First-principles data

Zr2CuAsP (P3m1), 4 + 4 superlattice by r2SCAN → electronic DOS in a window of about ±0.4 eV centered on the Fermi energy 0.440 states/eV per atom
InAl2GaAs2Sb2 (P1) by PBEsol → calculated bandgap 0.6 eV
Sc4As2BiSb (R-3m), (1+1) SL by PET-OMat-S (machine-learned potential) → heat of formation -1.1 eV per atom
Hf2Zr2RuRh3 (Amm2), (1+1) SL by r2SCAN → theoretical density 11.15 g cm⁻³, average nearest-neighbor distance 2.703 Å, unit cell dimension a 4.438 Å, unit cell dimension b 3.248 Å, c-axis length 19.61 Å, average distance between Zr and its 5 nearest neighbours 2.747 Å
Cs2CeI5Br (Cm) by r2SCAN → heat of formation -1.8 eV per atom
Mn4Al2InGa (P4/mmm), 1 + 1 superlattice by PBEsol+DMFT → long-time d-shell moment in the paramagnet (maximum over sites) 2.565 μ_B, maximum equal-time d-shell moment 2.967 μ_B
Co2Ir2Rh (P4/m), (1+1) SL by r2SCAN → net spin moment 1.0 μB per atom
Ta5Ru (Cmmm) by r2SCAN+SOC → electronic DOS in a window of about ±0.4 eV centered on the Fermi energy 0.771 states/eV per atom
HfZrAl (C2/m), 2 + 2 superlattice by r2SCAN+SOC → electronic DOS in a window of about ±0.4 eV centered on the Fermi energy 0.794 states/eV per atom
NaInAs (C2/m) by r2SCAN → directional harmonic mean hole mass ⟨1/mh*⟩⁻¹ 0.434 m_e
TaNbCo6 (P4/mmm), 2 + 2 superlattice by LDA → electronic DOS in a window of about ±0.4 eV centered on the Fermi energy 1.169 states/eV per atom
WB2 (R-3m) by HSE06 (remark: doubtful: it includes the strain energy of another functional's geometry) → heat of formation -0.3 eV per atom
Ta2Pd (I4/mcm) by TM (remark: doubtful: it includes the strain energy of another functional's geometry) → heat of formation -0.1 eV per atom
Sn2ZnCdTe4 (P3m1), (1+1) SL by GLLB-SC → me* 0.32 m_e
CoPdPt6Si2Ge2 (Pm), (1+1) SL by MS-PBEl → electronic DOS in a window of about ±0.4 eV centered on the Fermi energy 0.316 states/eV per atom
Mg2C (Fm-3m) by PBEsol+D3 → Hill-averaged shear modulus GH 86.02 GPa, modulus of elasticity (Hill average) 200.7 GPa, C11 290.8 GPa, C12 5.05 GPa, C44 60.48 GPa, Voigt-Reuss-Hill Poisson ratio ν_VRH 0.167
MgTiIrZn (F-43m) by SevenNet-0 (machine-learned potential) → heat of formation -0.5 eV per atom
Gd2VAsO8 (I-4m2), (1+1) SL by HSE06 → net spin moment 1.2 μB per atom
Sr2Y2O4IBr (P4mm), (1+1) SL by HSE06 → theoretical density 4.675 g cm⁻³, average nearest-neighbor distance 2.518 Å, unit cell dimension a 4.074 Å, c-axis length 13.35 Å, average distance between I and its 22 nearest neighbours 3.947 Å, average distance between Br and its 22 nearest neighbours 3.858 Å
RuNiPt4 (Amm2) by HISS → electronic DOS in a window of about ±0.4 eV centered on the Fermi energy 0.420 states/eV per atom, spin polarization P close to the Fermi level -22.54 %, maximum spin magnetic moment on a single atom 2.443 μ_B
Sc2VPO8 (P2/c), (2+2) SL by CHGNet 0.3.0 (machine-learned potential) → Hill-averaged shear modulus GH 45.76 GPa, modulus of elasticity (Hill average) 124.7 GPa, Voigt-Reuss-Hill Poisson ratio ν_VRH 0.362, aggregate compressional wave velocity VP 7.644 km/s, aggregate shear-wave velocity VS 3.553 km/s, θD from the mean sound velocity 528.6 K
BaCdBiH (P4/nmm) by HSE06 → median optical transition energy 3.270 eV
BaSr2CaIr4 (Pm), (2+2) SL by LDA → electronic DOS in a window of about ±0.4 eV centered on the Fermi energy 0.549 states/eV per atom
LaAuAlGa2 (Imm2) by PBEsol → electronic DOS in a window of about ±0.4 eV centered on the Fermi energy 0.279 states/eV per atom
Cs2LuScTe4 (R-3m), (1+1) SL by PBEsol → directional harmonic mean hole mass ⟨1/mh*⟩⁻¹ 0.288 m_e
MgVIrZn (F-43m) by r2SCAN → heat of formation -0.3 eV per atom
Ir2Rh4Al3Ga3 (Pmmm), (2+2) SL by HSE12s → calculated bandgap 0.0 eV
GdInAl2 (P4/mmm) by PET-OMat-S (machine-learned potential) → C44 51.01 GPa, highest Γ-point phonon frequency of the simulation cell 240.9 cm^-1, Voigt-Reuss-Hill Poisson ratio ν_VRH 0.214, aggregate compressional wave velocity VP 4.594 km/s, aggregate shear-wave velocity VS 2.769 km/s, θD from the mean sound velocity 327.1 K
RbKO2 (Aem2), (1+1) SL by PBEsol+D3(BJ) → strong optical absorption onset E_onset at 10 μm⁻¹ 3.277 eV, reflectance (589 nm) 8.019 %, refractive index at a wavelength of 589 nm 1.790, imaginary refractive index (589 nm) 0.000, refractive index at a wavelength of 193 nm 1.830, imaginary refractive index (193 nm) 0.362
Ta3Fe2 (I4/mmm) by EAM (force field) → Hill-averaged shear modulus GH 35.14 GPa, modulus of elasticity (Hill average) 97.10 GPa, C11 141.3 GPa, C12 131.3 GPa, C13 122.1 GPa, C33 218.2 GPa
Mo3Rh (Pm-3n) by PBEsol → bulk modulus B 285 GPa
Zr3AlB (Pm-3m) by OFR2 → electronic DOS in a window of about ±0.4 eV centered on the Fermi energy 0.532 states/eV per atom